First-principles data

- Ba2PbS3 (P-3m1), P3m1 order with 33% unlike pairs: r²SCAN total energy with respect to the P-3m1 configuration with 33% unlike-atom pairs 0.003 meV/atom
- Sn3SeTe2 (P3m1), P3m1 order with 33% unlike pairs: HSE06 (remark: doubtful: it includes the strain energy of another functional's geometry) total energy with respect to the P-3m1 configuration with 33% unlike-atom pairs -0.058 meV/atom
- Al3SbAs2 (P-3m1), P3m1 order with 33% unlike pairs: SevenNet-0 (machine-learned potential) total energy with respect to the P-3m1 configuration with 33% unlike-atom pairs 2.046 meV/atom
- BaSn2Te3 (P-3m1), P3m1 order with 17% unlike pairs: vdW-DF3-opt1 (remark: doubtful: it includes the strain energy of another functional's geometry) total energy with respect to the P-3m1 configuration with 33% unlike-atom pairs -12.19 meV/atom